Simulation summary

Compound  Symmetry  System  Functional  Bader charge on Sr for defect charge state q = 0 [e]  Bader charge on Sr for defect charge state q = -2 [e]
2H-MoSe2  P63/mmc, hexagonal  point defect Sr(Mo)  r²SCAN+rVV10  1.28  1.25